{"formula": "CaIrO3", "sg": "Cmcm", "xc": "LDA", "remark": "doubtful", "N(EF) [states/eV per atom]": 0.795, "largest local magnetic moment (spin contribution) [Bohr magnetons]": 0.000}
{"formula": "PbCdCu2", "sg": "Fm-3m", "xc": "r²SCAN", "V/N [Å³/atom]": 18.1}